DFT results

[DFT-r2SCAN] CaZnOS (calcium zinc oxysulfide) (P63mc): electronic permittivity by r2SCAN = 4.44
[DFT-HSE06] SrSe2S (P-421m): calculated band gap = 1.99 eV
[r²SCAN+rVV10] Y12Si5S28 (P1): shear modulus = 35 GPa, Young's modulus = 91 GPa
[r²SCAN+U] monoclinic Li2Fe(SO4)2: volume = 11.8 Å³ per atom
[DFT-r2SCAN] Mg4Rh3Zn (I4/mmm): density = 6.49 g/cm³, energy above competing phases = 14 meV/atom, cohesive energy = 3.53 eV/atom, states at Fermi level = 0.26 per eV per atom
[the study of doping limits (r²SCAN, against HSE06's band edges)] Nd2O2S (P-3m1): n-type doping limit below the conduction-band bottom = -0.59 eV, p-type doping limit above the valence-band top = 0.44 eV
[DFT-r2SCAN] Rh3Si4 (Pnma): shear modulus = 101 GPa, Young's modulus = 258 GPa
[r²SCAN+rVV10] Cs2Pd3S4 (Fmmm): formation energy = -0.90 eV per atom